crystal; symmetry; case; theory; remark; result; experiment
Ca2 Cu2 Sr1; #36; -; r²SCAN; -; incompressibility 24 GPa; -
BaRu2O6; P-31m; (10-11) surface; r²SCAN; -; "r²SCAN adsorption energy of H -0.92 eV; *CH3 adsorption energy ΔE from r2SCAN 0.26 eV; r²SCAN adsorption energy difference ΔE_H − ΔE_CH3 -1.17 eV"; -
Ag1 Nb1 O3; #63; -; r2SCAN+rVV10; -; calculated VBM–CBM gap 1.34 eV; Ag1 Nb1 O3 (phase not stated): band gap = 2.8 eV (approximate)
Cl1 K1 Mo1 O5 P1; #129; -; r2SCAN+U; -; mean atomic volume 17.0 Å³ per atom; -
monoclinic LiMnO2; C2/m; start: r²SCAN; DFT (r2SCAN); -; r2SCAN mean-field band gap underlying one-shot GW 1.83 eV; -
Zn16SbSe15; Cm; -; PBEsol; -; incompressibility 63 GPa; -
Bi12 O20 Sn1; #197; -; HSE06; -; smallest HSE06 direct gap between the first and second conduction bands near the band edge (up to 5 eV) 0.00 eV; -
As1 Be1 Ge1 P1; #9; -; r²SCAN; -; "shear modulus of elasticity 64 GPa; E 154 GPa"; -
Zn2SiO4-III; -; -; a search for surface states (r2SCAN); may differ on a face or cut of like energy; calculated band gap of the surface at the semilocal level 3.00 eV; -
B2 O6 Sr1 Ti1; #148; -; HSE06; -; "calculated direct gap Eg^dir 5.01 eV; calculated Eg (with SOC) 4.88 eV; density 3.73 g cm⁻³; energy relative to the most stable decomposition products 6 meV atom⁻¹"; -
defect chalcopyrite CdIn2Te4; I-4; -; r2SCAN+rVV10; -; "density 5.73 g cm⁻³; energy relative to the most stable decomposition products -18 meV atom⁻¹; energy of cohesion 2.85 eV atom⁻¹"; density = 5.9 g/cm³ (defect chalcopyrite)
Ba7 Cr1 O16; #8; -; PBE0; -; E_form -1.76 eV atom⁻¹; -